Computed values

[r2SCAN+SOC] V5Mo (space group P-3m1), Nb substituting for V (site 1 of 3), 1 in 30 (remark: doubtful: it includes the strain energy of another functional's geometry): substitutional energy = 0.31 eV
[r2SCAN+rVV10] Zr5Pb3As (space group P63/mcm), neutral antisite Pb on the Zr sublattice (7-fold site), 36-atom cell: electronic density of states near the Fermi level (within about 0.4 eV) = 0.495 states/eV per atom
[DFT-HSE06] B2 VRu (space group Pm-3m) (remark: doubtful: the cells may be in different spin or electronic states, so their differences needn't come from the stated change): electronic density of states near the Fermi level (within about 0.4 eV) = 1.166 states/eV per atom
[DFT-PBEsol] In9GaSnPb (space group Pmm2): mixing enthalpy with respect to Pmmm In9GaSn2 and Pmmm In9GaPb2 = -0.447 meV/atom
[MGGAC] SrRuRhSi2 (space group I-4m2), (100) surface, 4.2 Å film: work function φ = 3.80 eV
[rev-vdW-DF2] TiGeTe6 (space group C2/m), isolated sheet, 1 layer: IP = 4.99 eV
[optB88-vdW] Rh5AgIn4 (space group P4/mmm), (101) surface, 12.5 Å film: electronic density of states near the Fermi level (within about 0.2 eV) = 0.579 states/eV per atom
[GFN1-xTB (tight binding)] Si4CGe3 (space group Pmm2): electronic density of states near the Fermi level (within about 0.4 eV) = 0.087 states/eV per atom
[BEEF-vdW] Ni3Sn2Sb (space group Cmcm), (110) face, 11.8 Å film: electronic density of states near the Fermi level (within about 0.2 eV) = 0.582 states/eV per atom
[DFT-r2SCAN] Ag7Cu2 (space group C2/m), neutral Ag vacancy (site 2 of 4), 36-atom cell: electronic density of states near the Fermi level (within about 0.4 eV) = 0.277 states/eV per atom
[r2SCAN+D3(BJ)-ATM] CaIrO3-type magnesium metasilicate, B-for-Si substitution, 1 in 12: net spin magnetization integrated over the cell = 1 Bohr magnetons, largest local magnetic moment (spin contribution) = 0.502 Bohr magnetons
[DFT-HSE06] CrAsSe (space group Pca21), neutral Se vacancy, 24-atom cell, from the pure elements (remark: doubtful: it includes the strain energy of another functional's geometry): formation enthalpy = 2.96 eV
[DFT-PBEsol] SrCuNiF6 (space group C2), (100) face, 10.8 Å film: IP = 6.13 eV
[r2SCAN+D3(BJ)] HfVS2Se2 (space group Cm), neutral S vacancy (next to 2 Hf and 1 V), 36-atom cell: average displacement of first-nearest-neighbor atoms away from the defect site = 0.374 Å, maximum atomic displacement in the host lattice = 0.458 Å
[GAM] CaZnIn2N2 (space group Imma): mean atomic volume = 17.9 Å³/atom
[DFT-PBEsol] La5Ga2 (space group Ibam), (110) face, 14.0 Å film: work function φ = 3.05 eV